Relaxed structures from a DFT study of interstitial O near the interface of amorphous SiO2 on amorphous InGaZnO4

They can include metastable forms and reference structures, such as a clean host or a free molecule. Learned potentials proposed many of the starting structures, and made any amorphous part.

A periodic cell (Ga20In20O151Si35Zn20, charge +2), relaxed in r2SCAN:
246
Lattice="11 0 0 0 11 0 0 0 26.3236" pbc="T T T"
O 6.896 4.558 0.029
Si 9.29 10.105 0.118
O 7.601 9.998 0.215
O 4.696 10.309 0.185
O 9.751 0.58 0.428
O 6.725 1.92 0.427
Zn 0.468 5.82 0.544
O 1.553 7.508 0.529
Zn 8.846 2.186 0.592
O 4.645 3.781 0.58
Ga 6.265 0.191 0.743
O 2.156 2.543 0.747
O 2.03 10.44 0.848
In 5.417 5.829 0.909
O 9.566 6.061 0.994
O 6.661 7.495 1.156
O 9.999 9.096 1.207
In 8.65 7.594 1.923
Ga 0.916 8.794 1.878
Zn 3.038 3.919 1.962
In 1.916 1.054 2.213
O 9.11 3.272 2.168
O 1.109 4.797 2.177
O 6.076 10.86 2.526
Zn 4.627 9.441 2.624
O 4.338 5.459 2.683
Ga 10.751 3.671 2.845
O 2.725 8.51 2.816
O 10.961 7.57 3.111
O 6.041 2.916 3.183
O 0.729 10.283 3.231
O 3.525 10.987 3.343
O 0.51 2.086 3.369
O 3.188 2.591 3.453
Zn 7.898 2.574 3.451
Zn 3.699 7.049 3.708
O 8.17 8.602 3.684
Ga 5.603 4.59 3.782
Zn 0.85 6.007 3.835
Zn 7.462 10.364 3.844
O 7.069 5.705 3.902
In 5.075 1.263 3.997
Ga 2.293 9.857 4.14
O 8.587 0.924 4.222
O 5.155 8.297 4.22
O 10.429 4.619 4.473
In 10.679 0.665 4.674
Zn 6.863 7.471 4.847
In 9.975 8.31 4.812
O 2.443 6.218 4.923
Ga 2.582 2.252 5.166
In 8.48 5.007 5.347
O 6.251 10.961 5.313
O 1.756 0.622 5.479
O 4.838 4.674 5.466
O 7.374 3.242 5.575
O 2.665 9.087 5.727
O 4.287 1.92 5.91
O 8.639 7.002 5.87
Zn 5.07 9.377 5.9
O 10.147 10.035 5.883
O 0.206 7.159 6.119
Ga 3.197 5.052 6.248
In 8.003 1.282 6.322
O 10.181 1.984 6.276
O 1.946 3.612 6.296
Zn 10.955 3.778 6.253
Ga 1.927 7.589 6.498
Ga 5.742 3.6 6.724
O 6.252 8.027 6.893
O 9.533 4.824 7.303
In 2.115 10.587 7.312
O 2.969 6.411 7.45
Ga 9.974 6.729 7.472
O 4.315 10.206 7.527
Ga 4.683 1.014 7.583
O 6.255 1.947 7.574
O 6.673 4.95 7.739
O 4.135 4.014 7.919
Ga 7.494 8.928 7.909
Zn 10.005 9.994 7.851
O 7.957 10.764 7.893
Zn 10.578 1.831 8.245
Zn 5.644 6.615 8.245
O 9.188 8.246 8.247
O 1.622 8.731 8.197
O 2.975 1.354 8.365
O 8.687 2.242 8.442
O 0.427 0.129 8.497
Ga 2.568 3.161 8.498
Ga 8.063 4.005 8.603
O 0.737 3.367 8.824
O 0.279 6.317 8.825
Ga 7.188 1.244 9.275
In 2.223 7.07 9.389
O 4.387 7.553 9.419
O 5.362 0.596 9.633
Ga 10.793 4.774 9.638
O 6.788 8.844 9.627
In 4.787 9.535 9.64
Zn 5.133 4.091 9.79
O 6.816 3.108 9.928
O 8.945 4.926 9.958
Zn 0.944 9.744 10.004
O 3.395 3.193 10.312
O 6.089 5.8 10.499
O 10.039 10.066 10.516
In 3.561 1.167 10.694
O 3.159 5.82 10.743
O 3.004 10.171 10.665
O 7.883 0.607 10.978
In 8.249 9.174 11.007
O 1.334 8.135 11.139
Ga 7.804 5.709 11.243
O 1.391 1.673 11.296
O 0.519 4.944 11.333
Ga 4.667 6.704 11.295
O 9.748 2.486 11.394
O 0.817 0.555 11.541
Ga 9.773 0.644 11.489
Zn 2.394 4.3 11.543
O 8.747 7.203 11.722
In 7.684 2.657 11.853
O 4.715 8.429 12.05
O 5.646 2.496 12.422
In 0.226 6.858 12.392
Zn 10.636 3.737 12.585
O 7.524 4.589 12.669
In 2.681 9.008 12.66
O 3.36 1.173 12.886
O 7.438 9.38 12.959
O 4.491 5.701 13.106
O 9.688 10.883 13.219
Si 4.877 1.488 13.472
O 2.336 4.275 13.502
O 2.154 6.958 13.478
O 5.734 0.123 13.599
O 10.256 5.431 13.609
O 10.323 8.321 13.616
Ga 5.661 9.049 13.579
O 1.225 10.192 13.59
Zn 8.429 7.766 13.658
Zn 7.727 0.148 13.807
In 5.793 4.189 13.896
O 8.273 2.009 13.973
Si 3.068 5.708 13.957
Si 10.695 9.853 14.005
O 0.009 2.528 14.051
In 2.214 2.364 14.393
O 6.512 7.559 14.431
O 4.002 9.2 14.519
O 4.559 2.518 14.685
Si 9.583 2.442 14.889
Si 9.775 5.378 15.155
O 8.595 6.514 15.362
O 9.198 3.912 15.455
O 3.41 5.63 15.532
O 6.345 5.091 15.586
Si 6.94 6.554 15.65
O 10.278 9.981 15.576
O 0.015 5.688 16.122
Si 4.041 9.672 16.097
O 9.808 1.481 16.153
O 5.383 10.564 16.241
O 1.893 2.019 16.301
O 7.873 10.803 16.402
O 2.747 10.533 16.508
Si 9.497 10.965 16.596
O 4.312 3.697 17.099
Si 3.546 5.103 17.077
O 6.634 7.251 17.066
O 4.243 8.427 17.087
Si 6.493 0.186 17.224
Si 2.442 0.923 17.329
O 6.26 1.787 17.337
O 2.039 4.947 17.645
Si 0.521 5.508 17.645
Si 5.255 7.459 17.903
Si 4.94 2.511 17.983
O 4.414 6.09 18.02
O 3.805 1.36 18.099
O 9.92 10.696 18.114
O 0.498 6.99 18.296
O 1.325 0.684 18.46
O 10.537 4.519 18.467
O 6.467 10.534 18.702
Si 10.852 0.611 19.094
O 10.079 2.026 19.214
O 5.754 8.079 19.317
O 5.38 3.1 19.427
O 2.553 8.108 19.578
Si 10.322 3.53 19.733
Si 1.124 7.353 19.732
Si 5.852 9.613 19.887
O 4.311 9.968 20.257
O 3.113 3.939 20.431
O 1.363 5.981 20.535
O 0.004 10.951 20.548
O 0.139 8.328 20.561
O 0.64 3.478 20.657
Si 4.698 3.85 20.678
O 9.095 4.05 20.676
O 5.206 5.383 20.85
Si 3.288 8.855 20.824
Si 1.767 4.527 21.081
O 6.68 9.793 21.253
Si 0.541 9.68 21.375
O 2.141 9.646 21.646
O 4.013 7.7 21.724
O 4.976 3.029 22.039
Si 4.97 6.436 22.056
Si 8.818 3.945 22.266
O 6.44 6.976 22.412
O 7.554 2.998 22.552
O 1.909 4.691 22.681
O 10.848 9.727 22.815
Si 6.741 10.371 22.785
O 6.059 0.833 22.9
O 8.864 8.021 22.853
Si 6.111 2.432 23.013
O 10.166 3.434 22.999
O 8.508 5.396 22.985
O 8.331 10.589 23.084
Si 7.816 6.86 23.204
O 4.34 5.593 23.32
Si 9.408 9.443 23.436
Si 2.901 5.066 23.888
O 6.073 9.386 23.863
O 5.777 2.906 24.534
Si 10.568 3.45 24.569
O 2.343 6.351 24.733
O 0.732 2.365 24.842
O 2.965 3.711 24.799
O 7.54 6.892 24.819
O 9.621 9.39 25.031
O 2.821 9.106 25.106
O 2.978 0.93 25.182
O 10.895 4.947 25.163
O 9.13 3.189 25.323
Si 2.241 2.39 25.447
In 8.708 5.287 25.634
In 6.209 8.453 25.638
Si 2.749 7.582 25.71
Si 3.115 10.482 25.945
Si 5.951 3.234 26.103
O 4.309 7.296 26.184

A periodic cell (Ga20In20O151Si35Zn20, charge +2, net moment 2 μB), relaxed in HSE06:
246
Lattice="11 0 0 0 11 0 0 0 26.3236" pbc="T T T"
O 6.874 4.577 0.084
Si 9.283 10.099 0.086
O 4.679 10.358 0.102
O 7.594 9.999 0.208
O 9.759 0.571 0.332
O 6.699 1.93 0.434
Zn 8.858 2.17 0.464
Zn 0.445 5.867 0.507
O 1.55 7.542 0.528
O 4.62 3.802 0.567
Ga 6.235 0.189 0.703
O 2.122 2.535 0.701
O 2.05 10.454 0.824
In 5.373 5.841 0.921
O 9.551 6.102 0.991
O 6.647 7.483 1.104
O 9.982 9.114 1.197
Zn 3.009 3.903 1.93
In 8.613 7.639 1.86
Ga 0.914 8.814 1.875
O 9.117 3.294 2.03
O 1.089 4.806 2.133
In 1.901 1.056 2.175
O 6.024 10.854 2.486
O 4.313 5.471 2.695
Zn 4.573 9.458 2.66
Ga 10.723 3.681 2.772
O 2.699 8.531 2.844
O 10.981 7.584 3.104
Zn 7.853 2.583 3.228
O 5.996 2.926 3.202
O 0.712 10.316 3.167
O 0.469 2.096 3.297
O 3.14 2.57 3.406
O 3.486 10.994 3.363
O 8.132 8.592 3.63
Zn 3.659 7.059 3.73
Ga 5.55 4.589 3.812
Zn 0.851 5.992 3.78
Zn 7.455 10.379 3.777
O 7.011 5.698 3.9
In 5.04 1.263 3.975
O 8.528 0.993 4.106
O 5.116 8.307 4.244
Ga 2.227 9.899 4.158
O 10.378 4.628 4.405
In 10.608 0.696 4.573
Zn 6.835 7.473 4.804
In 9.932 8.261 4.758
O 2.399 6.22 4.949
Ga 2.52 2.22 5.121
In 8.464 5.022 5.291
O 6.259 10.986 5.263
O 1.659 0.601 5.436
O 4.773 4.656 5.496
O 7.328 3.325 5.604
O 2.528 9.098 5.745
O 9.982 10.054 5.682
O 4.209 1.865 5.849
O 8.606 6.998 5.835
Zn 5.102 9.408 5.896
In 7.918 1.332 6.198
O 10.092 1.98 6.209
O 1.857 3.608 6.172
Zn 10.894 3.766 6.178
O 0.159 7.219 6.153
Ga 3.124 4.99 6.285
Ga 1.907 7.542 6.459
Ga 5.736 3.647 6.739
O 6.247 8.044 6.905
O 9.495 4.85 7.29
In 2.044 10.581 7.308
Ga 4.619 1.027 7.538
O 6.2 1.971 7.493
O 2.927 6.39 7.456
Ga 9.947 6.736 7.475
O 4.271 10.199 7.485
Zn 9.882 10.068 7.595
O 6.591 4.963 7.828
O 7.917 10.799 7.794
O 4.019 3.957 7.947
Ga 7.479 8.963 7.895
Zn 10.534 1.83 8.175
O 9.184 8.293 8.204
O 2.904 1.297 8.272
Zn 5.668 6.7 8.304
O 1.654 8.725 8.283
O 0.288 0.068 8.397
O 8.65 2.272 8.416
Ga 2.532 3.038 8.631
Ga 8.042 4.022 8.598
O 0.705 3.344 8.847
O 0.257 6.339 8.864
Ga 7.185 1.247 9.165
In 2.271 7.004 9.402
O 5.396 0.599 9.474
O 4.361 7.588 9.484
O 6.738 8.875 9.586
In 4.723 9.579 9.566
Zn 5.076 4.158 9.729
Ga 10.803 4.78 9.661
Zn 0.564 9.367 9.798
O 6.753 3.104 9.906
O 8.948 4.888 9.978
O 3.336 3.05 10.392
O 6.089 5.818 10.499
O 9.988 10.001 10.631
O 3.27 5.698 10.696
O 7.834 0.571 10.886
O 1.043 0.96 10.976
In 4.069 1.235 10.999
In 8.148 9.139 11.014
O 3.339 10.337 10.982
O 1.427 8.112 11.145
Ga 7.783 5.675 11.236
O 9.684 2.427 11.425
O 0.54 4.93 11.37
Ga 4.687 6.683 11.361
Ga 9.652 0.594 11.475
Zn 2.429 4.284 11.615
O 1.312 1.829 11.742
O 8.628 7.193 11.726
In 7.58 2.568 11.802
O 5.546 2.116 12.232
O 4.758 8.328 12.198
In 0.382 6.845 12.482
Zn 10.464 3.793 12.569
O 7.508 4.488 12.63
In 2.766 9.078 12.699
O 7.477 9.41 12.974
O 4.581 5.609 13.149
O 9.782 10.943 13.219
O 3.407 1.275 13.309
O 2.268 6.889 13.486
O 2.411 4.215 13.577
O 10.223 5.485 13.627
Zn 8.488 7.784 13.649
O 10.367 8.336 13.555
O 1.291 10.157 13.638
Si 5.004 1.471 13.662
Ga 5.709 9.048 13.667
O 5.783 0.06 13.785
Zn 7.779 0.117 13.945
O 8.252 2.011 13.97
Si 3.163 5.64 14.001
Si 10.761 9.859 13.978
O 10.943 2.608 14.064
In 6.023 4.334 14.094
In 2.005 2.318 14.449
O 6.646 7.634 14.549
O 4.047 9.183 14.616
O 5.223 2.599 14.755
Si 9.523 2.472 14.899
Si 9.816 5.401 15.198
O 9.152 3.955 15.448
O 8.726 6.596 15.493
O 10.26 9.986 15.536
O 3.517 5.616 15.568
O 6.475 5.246 15.783
Si 7.088 6.696 15.807
O 9.807 1.494 16.136
O 0.121 5.602 16.105
Si 4.071 9.678 16.177
O 1.997 2.058 16.379
O 5.388 10.595 16.354
O 7.894 10.813 16.434
O 2.779 10.544 16.587
Si 9.524 10.969 16.583
O 4.389 3.69 17.134
Si 3.649 5.109 17.114
O 6.742 7.419 17.194
O 4.283 8.441 17.176
Si 6.532 0.187 17.302
Si 2.503 0.937 17.401
O 6.332 1.784 17.46
Si 0.605 5.499 17.645
O 2.136 4.988 17.677
O 4.539 6.091 18.036
Si 5.319 7.497 17.982
Si 5 2.52 18.052
O 9.993 10.7 18.082
O 3.86 1.377 18.172
O 0.53 6.991 18.269
O 10.611 4.509 18.445
O 1.377 0.704 18.519
O 6.527 10.505 18.762
Si 10.885 0.616 19.095
O 10.111 2.027 19.183
O 5.759 8.081 19.426
O 5.404 3.135 19.489
O 2.556 8.127 19.582
Si 10.347 3.528 19.706
Si 1.132 7.365 19.715
Si 5.867 9.626 19.95
O 4.322 9.983 20.292
O 3.112 3.953 20.465
O 1.361 5.988 20.509
O 0.14 8.334 20.538
O 10.978 10.95 20.546
O 9.09 4.039 20.603
O 0.643 3.487 20.657
Si 4.694 3.875 20.724
Si 3.279 8.877 20.833
O 5.191 5.408 20.888
Si 1.758 4.546 21.085
O 6.691 9.838 21.304
Si 0.527 9.681 21.366
O 2.124 9.672 21.633
O 3.969 7.717 21.748
O 4.961 3.051 22.081
Si 4.936 6.466 22.08
Si 8.8 3.975 22.193
O 6.389 7.03 22.448
O 7.546 3.024 22.506
O 1.878 4.741 22.68
O 8.476 5.437 22.841
O 8.826 8.052 22.816
O 10.837 9.714 22.805
Si 6.755 10.413 22.828
O 6.074 0.871 22.945
O 10.149 3.494 22.939
Si 6.122 2.468 23.027
O 8.344 10.62 23.125
Si 7.802 6.87 23.164
O 4.306 5.62 23.336
Si 9.398 9.442 23.43
Si 2.871 5.085 23.891
O 6.079 9.429 23.893
O 5.814 2.96 24.544
Si 10.528 3.51 24.51
O 0.681 2.419 24.802
O 2.934 3.715 24.773
O 2.318 6.354 24.758
O 7.557 6.867 24.783
O 9.604 9.337 25.021
O 2.908 0.937 25.118
O 10.84 4.99 25.136
O 2.804 9.114 25.077
O 9.079 3.24 25.235
Si 2.19 2.397 25.404
In 6.21 8.434 25.61
In 8.677 5.297 25.671
Si 2.737 7.605 25.704
Si 3.099 10.504 25.896
Si 5.942 3.258 26.119
O 4.293 7.312 26.176

A periodic cell (Ga20In20O151Si35Zn20, charge +1, net moment 1 μB), relaxed in HSE06:
246
Lattice="11 0 0 0 11 0 0 0 26.3236" pbc="T T T"
O 6.865 4.576 0.074
Si 9.273 10.105 0.086
O 4.671 10.357 0.119
O 7.583 9.999 0.197
O 9.728 0.583 0.335
O 6.683 1.929 0.42
Zn 8.829 2.182 0.542
Zn 0.448 5.855 0.531
O 1.549 7.535 0.537
O 4.61 3.81 0.563
Ga 6.231 0.192 0.712
O 2.126 2.533 0.715
O 2.037 10.459 0.836
In 5.381 5.842 0.933
O 9.555 6.099 1.004
O 6.67 7.473 1.113
O 9.98 9.117 1.188
Zn 3.003 3.911 1.949
In 8.639 7.634 1.9
Ga 0.914 8.814 1.893
O 9.083 3.297 2.102
In 1.903 1.062 2.199
O 1.084 4.806 2.15
O 6.039 10.853 2.489
O 4.311 5.473 2.692
Zn 4.59 9.457 2.668
Ga 10.715 3.682 2.8
O 2.697 8.533 2.841
O 10.956 7.592 3.112
O 5.988 2.923 3.185
O 0.715 10.309 3.191
O 0.447 2.081 3.288
O 3.135 2.573 3.415
Zn 7.86 2.61 3.381
O 3.502 10.997 3.354
O 8.146 8.609 3.648
Zn 3.659 7.062 3.739
Ga 5.561 4.591 3.801
Zn 0.839 6.008 3.814
Zn 7.455 10.386 3.801
O 7.023 5.701 3.893
In 5.054 1.262 3.993
O 8.549 0.969 4.164
O 5.123 8.302 4.231
Ga 2.247 9.902 4.16
O 10.387 4.644 4.416
In 10.635 0.693 4.62
Zn 6.841 7.474 4.819
In 9.943 8.299 4.795
O 2.404 6.237 4.954
Ga 2.558 2.245 5.148
In 8.465 5.03 5.311
O 6.245 10.972 5.268
O 1.706 0.617 5.428
O 7.351 3.295 5.545
O 4.787 4.675 5.477
O 2.574 9.105 5.74
O 8.614 7.008 5.825
O 10.05 10.06 5.777
O 4.249 1.899 5.872
Zn 5.087 9.405 5.899
O 10.137 2.012 6.209
O 1.883 3.635 6.172
Zn 10.924 3.796 6.194
O 0.175 7.225 6.156
In 7.969 1.324 6.257
Ga 3.146 5.026 6.289
Ga 1.912 7.584 6.504
Ga 5.723 3.626 6.715
O 6.237 8.03 6.886
O 9.513 4.853 7.267
In 2.084 10.607 7.299
O 6.232 1.975 7.497
O 2.936 6.415 7.469
Ga 9.962 6.734 7.484
O 4.29 10.213 7.497
Ga 4.653 1.033 7.596
Zn 9.939 10.017 7.741
O 6.624 4.948 7.77
O 7.925 10.782 7.811
O 4.05 3.989 7.908
Ga 7.47 8.952 7.877
Zn 10.573 1.853 8.178
O 9.155 8.259 8.199
O 2.926 1.334 8.284
Zn 5.657 6.671 8.293
O 1.674 8.767 8.283
O 0.351 0.117 8.378
O 8.667 2.251 8.378
Ga 2.561 3.085 8.617
Ga 8.048 3.999 8.583
O 0.732 3.38 8.82
O 0.271 6.339 8.848
Ga 7.198 1.224 9.2
In 2.244 7.065 9.419
O 5.371 0.626 9.505
O 4.375 7.587 9.473
O 6.76 8.87 9.583
In 4.762 9.582 9.594
Zn 5.126 4.106 9.739
Ga 10.803 4.787 9.652
O 6.803 3.101 9.887
O 8.946 4.917 9.925
Zn 0.838 9.663 9.96
O 3.429 3.144 10.343
O 6.073 5.795 10.48
O 10.009 10.016 10.481
O 3.179 5.784 10.752
O 7.914 0.578 10.878
In 8.248 9.124 10.949
O 3.278 10.266 10.92
In 3.857 1.227 11.009
O 0.825 0.701 11.107
Ga 7.782 5.655 11.21
O 1.43 8.161 11.182
Ga 4.669 6.683 11.334
Ga 9.836 0.65 11.39
O 9.662 2.498 11.393
O 0.531 4.948 11.352
O 1.575 1.655 11.538
Zn 2.405 4.268 11.573
O 8.67 7.154 11.696
In 7.586 2.539 11.8
O 5.528 2.042 12.164
O 4.75 8.319 12.194
Zn 10.509 3.765 12.547
In 0.37 6.838 12.455
O 7.48 4.478 12.604
In 2.764 9.057 12.725
O 7.483 9.346 12.878
O 4.561 5.591 13.136
O 9.807 10.906 13.136
O 3.459 1.149 13.313
O 2.409 4.153 13.537
O 2.236 6.851 13.498
O 10.368 8.32 13.546
Si 5.052 1.417 13.616
O 10.236 5.459 13.62
Zn 8.49 7.759 13.607
Ga 5.728 9.041 13.638
Zn 7.84 0.082 13.72
O 1.301 10.142 13.703
O 5.848 0.015 13.772
O 8.243 1.974 13.943
O 10.916 2.558 14.042
Si 3.134 5.59 13.974
Si 10.755 9.847 13.962
In 6 4.319 14.062
In 1.96 2.185 14.295
O 6.669 7.657 14.553
O 4.059 9.174 14.606
O 5.271 2.553 14.702
Si 9.501 2.44 14.878
Si 9.81 5.368 15.18
O 9.133 3.926 15.422
O 3.484 5.579 15.546
O 8.726 6.566 15.483
O 10.202 9.979 15.502
O 6.45 5.249 15.746
Si 7.09 6.686 15.791
O 9.771 1.477 16.132
O 0.103 5.553 16.11
O 2.05 2.022 16.25
Si 4.068 9.666 16.165
O 5.364 10.606 16.357
O 7.879 10.768 16.514
O 2.762 10.501 16.596
Si 9.495 10.95 16.578
O 4.398 3.681 17.11
Si 3.635 5.086 17.088
O 6.746 7.383 17.196
O 4.292 8.426 17.16
Si 6.513 0.176 17.314
Si 2.501 0.941 17.33
O 6.332 1.777 17.469
Si 0.595 5.457 17.641
O 2.13 4.957 17.681
Si 4.989 2.508 18.032
O 4.519 6.074 18.016
Si 5.315 7.473 17.966
O 3.844 1.373 18.134
O 10.025 10.677 18.062
O 0.51 6.951 18.266
O 1.363 0.785 18.453
O 10.61 4.472 18.462
O 6.469 10.507 18.783
Si 10.896 0.615 19.062
O 10.081 2.001 19.207
O 5.739 8.059 19.418
O 5.372 3.118 19.48
O 2.531 8.082 19.589
Si 10.337 3.499 19.724
Si 1.099 7.334 19.713
Si 5.829 9.602 19.952
O 4.283 9.947 20.302
O 3.095 3.96 20.477
O 1.308 5.965 20.527
O 0.108 8.317 20.523
O 0.039 10.938 20.507
O 9.086 4.02 20.626
O 0.631 3.455 20.682
Si 4.677 3.855 20.72
Si 3.256 8.827 20.838
O 5.2 5.379 20.894
Si 1.734 4.531 21.101
Si 0.516 9.659 21.348
O 6.648 9.812 21.312
O 3.96 7.674 21.748
O 2.104 9.605 21.656
O 4.942 3.021 22.071
Si 4.936 6.434 22.086
Si 8.788 3.957 22.214
O 7.526 3.011 22.516
O 6.384 7.007 22.458
O 1.862 4.735 22.695
O 8.817 8.041 22.821
O 10.803 9.727 22.775
Si 6.723 10.394 22.832
O 8.472 5.424 22.853
O 6.05 0.856 22.959
Si 6.101 2.454 23.03
O 10.126 3.467 22.974
O 8.313 10.608 23.114
Si 7.798 6.857 23.175
O 4.303 5.589 23.34
Si 9.378 9.443 23.423
Si 2.863 5.074 23.902
O 6.059 9.407 23.901
O 5.79 2.962 24.539
Si 10.517 3.493 24.544
O 0.675 2.404 24.823
O 2.923 3.705 24.78
O 2.327 6.352 24.765
O 7.559 6.861 24.793
O 9.601 9.355 25.012
O 2.905 0.931 25.129
O 10.841 4.98 25.149
O 2.799 9.111 25.094
O 9.079 3.232 25.288
Si 2.184 2.389 25.421
In 6.219 8.431 25.63
In 8.676 5.295 25.693
Si 2.739 7.601 25.719
Si 3.092 10.501 25.915
Si 5.927 3.258 26.117
O 4.297 7.312 26.188

A periodic cell (Ga20In20O151Si35Zn20), relaxed in HSE06:
246
Lattice="11 0 0 0 11 0 0 0 26.3236" pbc="T T T"
O 6.865 4.573 0.032
Si 9.284 10.102 0.092
O 4.719 10.346 0.078
O 7.594 9.991 0.188
O 9.723 0.581 0.363
O 6.694 1.922 0.421
O 1.555 7.521 0.542
Zn 8.831 2.184 0.6
O 4.628 3.797 0.574
Zn 0.443 5.837 0.578
Ga 6.254 0.186 0.735
O 2.163 2.526 0.743
In 5.391 5.829 0.938
O 2.09 10.465 0.851
O 9.543 6.09 1.003
O 6.662 7.473 1.122
O 9.987 9.1 1.184
In 8.634 7.63 1.902
Ga 0.934 8.781 1.923
Zn 3.006 3.907 1.997
In 1.929 1.049 2.23
O 9.066 3.279 2.167
O 1.073 4.782 2.181
O 6.063 10.82 2.504
O 4.33 5.446 2.698
Zn 4.633 9.425 2.735
Ga 10.709 3.657 2.848
O 2.728 8.509 2.852
O 10.966 7.561 3.112
O 5.992 2.878 3.199
O 0.743 10.28 3.196
O 0.438 2.042 3.288
O 3.532 10.977 3.377
O 3.131 2.559 3.458
Zn 7.868 2.584 3.475
O 8.156 8.586 3.66
Ga 5.574 4.553 3.814
Zn 3.671 7.032 3.768
Zn 7.465 10.361 3.846
O 7.034 5.663 3.926
Zn 0.822 5.98 3.879
In 5.075 1.232 4.052
O 8.563 0.927 4.228
Ga 2.27 9.88 4.176
O 5.143 8.258 4.278
O 10.388 4.606 4.464
In 10.655 0.674 4.656
In 9.952 8.271 4.801
Zn 6.856 7.442 4.864
O 2.422 6.183 4.951
Ga 2.586 2.222 5.197
O 6.241 10.921 5.296
O 1.734 0.59 5.439
In 8.449 4.995 5.375
O 4.795 4.62 5.478
O 7.349 3.23 5.563
O 2.613 9.065 5.742
O 8.62 6.995 5.839
O 10.137 10.014 5.794
O 4.267 1.867 5.932
Zn 5.095 9.363 5.968
O 0.191 7.16 6.122
O 1.909 3.6 6.241
In 7.997 1.303 6.338
O 10.164 1.981 6.251
Zn 10.937 3.776 6.268
Ga 3.17 5.018 6.293
Ga 1.901 7.582 6.561
Ga 5.698 3.582 6.766
O 6.256 8.005 6.952
O 9.515 4.84 7.272
In 2.108 10.565 7.308
O 2.956 6.396 7.473
Ga 9.982 6.718 7.487
O 6.229 1.923 7.567
O 4.289 10.188 7.554
Ga 4.649 0.997 7.696
O 6.66 4.936 7.717
Zn 9.987 9.994 7.757
O 7.968 10.747 7.839
O 4.076 3.986 7.911
Ga 7.491 8.928 7.941
Zn 10.572 1.83 8.243
O 9.195 8.248 8.222
O 1.647 8.698 8.229
O 2.899 1.327 8.322
O 0.395 0.104 8.393
O 8.661 2.245 8.404
Zn 5.671 6.608 8.35
Ga 2.54 3.119 8.553
Ga 8.031 3.999 8.611
O 0.707 3.402 8.79
O 0.3 6.302 8.805
Ga 7.157 1.243 9.294
In 2.252 7.005 9.439
O 4.375 7.578 9.482
O 5.288 0.613 9.626
Ga 10.786 4.793 9.673
O 6.824 8.906 9.665
In 4.792 9.554 9.714
O 6.802 3.122 9.895
Zn 5.08 4.041 9.918
O 8.93 4.974 9.906
Zn 0.988 9.655 9.985
O 3.371 3.091 10.296
O 6.108 5.836 10.485
O 10.205 10.148 10.568
O 3.252 5.68 10.707
O 2.955 10.131 10.693
In 3.307 1.129 10.84
O 7.952 0.603 10.903
In 8.364 9.319 10.966
O 1.079 1.287 11.231
Ga 7.832 5.761 11.229
O 1.395 8.065 11.166
O 0.486 5.052 11.349
Ga 4.671 6.687 11.346
Ga 10.163 0.795 11.426
O 9.691 2.574 11.369
Zn 2.333 4.23 11.58
O 8.78 7.256 11.687
In 7.682 2.636 11.813
O 1.307 2.439 12.064
O 4.723 8.441 12.077
O 5.656 2.453 12.291
In 0.232 6.877 12.444
Zn 10.623 3.747 12.604
O 7.529 4.594 12.613
In 2.689 8.982 12.735
O 7.518 9.412 12.874
O 3.49 1.129 12.978
O 9.865 0.03 13.136
O 4.539 5.71 13.128
Si 5.013 1.505 13.467
O 2.188 6.935 13.492
O 5.841 0.111 13.579
Zn 7.85 0.198 13.572
O 2.406 4.256 13.569
Zn 8.477 7.834 13.621
O 10.363 8.421 13.591
Ga 5.716 9.148 13.553
O 10.218 5.479 13.654
O 1.32 10.21 13.684
In 5.896 4.201 13.918
O 8.179 2.053 14.003
Si 3.105 5.681 13.971
Si 10.77 9.947 13.979
In 1.937 2.18 14.106
O 10.822 2.663 14.224
O 6.579 7.731 14.481
O 4.046 9.231 14.533
O 4.966 2.519 14.703
Si 9.403 2.535 14.983
Si 9.722 5.418 15.186
O 8.624 6.628 15.4
O 9.003 4.018 15.515
O 10.235 10.124 15.518
O 6.346 5.249 15.557
O 3.436 5.707 15.554
Si 6.97 6.685 15.663
O 2.084 1.998 16.058
Si 4.051 9.689 16.101
O 10.983 5.638 16.155
O 9.611 1.573 16.259
O 5.355 10.622 16.28
Si 9.451 0.011 16.611
O 2.738 10.496 16.557
O 7.853 10.732 16.55
O 4.365 3.748 17.091
Si 3.573 5.136 17.062
O 6.662 7.318 17.113
O 4.262 8.45 17.1
Si 2.477 0.975 17.203
Si 6.472 0.201 17.271
O 6.295 1.806 17.397
O 2.065 4.957 17.645
Si 0.536 5.476 17.649
Si 5.264 7.484 17.913
O 3.802 1.408 18.042
Si 4.951 2.538 17.96
O 4.424 6.117 18.034
O 9.996 10.701 18.091
O 1.309 0.899 18.309
O 0.485 6.959 18.307
O 10.58 4.482 18.498
O 6.378 10.574 18.761
Si 10.912 0.648 19.035
O 10.065 2.004 19.278
O 5.724 8.094 19.349
O 5.339 3.1 19.434
O 2.522 8.086 19.61
Si 1.09 7.339 19.74
Si 10.327 3.51 19.761
Si 5.802 9.622 19.919
O 4.265 9.945 20.329
O 3.096 3.972 20.479
O 0.104 8.329 20.55
O 0.188 10.953 20.455
O 1.309 5.98 20.567
O 0.631 3.468 20.706
Si 4.681 3.839 20.69
O 9.089 4.04 20.681
O 5.228 5.354 20.881
Si 3.263 8.805 20.863
Si 1.741 4.538 21.116
Si 0.546 9.675 21.348
O 6.647 9.807 21.274
O 3.995 7.645 21.739
O 2.119 9.553 21.72
O 4.959 3.002 22.041
Si 4.969 6.404 22.077
Si 8.8 3.947 22.267
O 6.423 6.969 22.44
O 7.532 3.004 22.554
O 1.88 4.722 22.71
O 10.784 9.796 22.744
O 8.847 8.034 22.833
Si 6.708 10.371 22.803
O 6.038 0.835 22.939
O 8.498 5.409 22.944
Si 6.095 2.433 23.026
O 10.136 3.44 23.017
O 8.293 10.597 23.099
Si 7.817 6.862 23.2
O 4.329 5.568 23.335
Si 9.382 9.458 23.416
Si 2.885 5.072 23.91
O 6.057 9.367 23.863
O 5.767 2.925 24.537
Si 10.539 3.481 24.586
O 2.939 3.712 24.802
O 2.347 6.362 24.751
O 7.562 6.893 24.812
O 0.702 2.396 24.859
O 9.628 9.389 25.002
O 2.937 0.936 25.14
O 2.811 9.111 25.106
O 10.865 4.973 25.172
O 9.107 3.222 25.337
Si 2.215 2.39 25.45
In 6.196 8.451 25.639
In 8.685 5.297 25.678
Si 2.746 7.598 25.726
Si 3.125 10.502 25.922
Si 5.932 3.244 26.111
O 4.301 7.303 26.195
